DFT results

RPA@PBEsol//r²SCAN+rVV10 predicts that WF6 adsorbed at the bare (-111) face of monoclinic HfO2 (coverage 0.76 × 10¹⁴ cm⁻², molecular state) (remark: not checked against measurements; at best metastable, as a reacted form is lower in r2SCAN+rVV10) has an adsorption energy, defined as E(adsorbate/surface) − E(surface) − E(free adsorbate) of -2.49 eV. RPBE-D3//r²SCAN+rVV10 gives SiH4 adsorbed on amorphous SiO2 with 4.1 Si-CH3 per nm² (coverage 0.69 per nm², intact) (remark: not checked against measurements; one small patch, and a learned potential made the glass) an adsorption energy, defined as E(adsorbate/surface) − E(surface) − E(free adsorbate) of -0.31 eV. HSE06-D3//r²SCAN+rVV10 gives CH4 adsorbed on Ge(100)-(2×1), with one H on each dimer atom (coverage 0.78 per nm², intact) (remark: not checked against measurements) an adsorption energy, defined as E(adsorbate/surface) − E(surface) − E(free adsorbate) of -0.18 eV. optB88-vdW//rev-vdW-DF2 gives CH3CH(CH3)CH3 on Ru(10-11) (remark: the same calculation in rev-vdW-DF2 missed its lab check) an energy of adsorption (negative = exothermic) of -0.64 eV and a formation energy ΔE_f with respect to gaseous CH4 and H2 of 1.26 eV.